Simulation summary

| Crystal | Space group | Case | Functional | Remark | A_iso(⁷⁵As) [MHz] | ⁷⁵As anisotropic hyperfine constant b (A∥ = a + 2b) [MHz] |
|---|---|---|---|---|---|---|
| zinc-blende GaAs | F-43m | vacancy of Ga next to interstitial H, charge -1, spin 1/2, about Cs symmetry, nucleus: As with 3 Ga at 2.43 to 2.46 Å, with the most spin, mean of 2 alike | hybrid DFT (HSE06) | probably depends on the cell's size; the isotropic part lacks core polarization; in a test radical the isotropic part was over 25% off the all-electron value | 323 | 87.7 |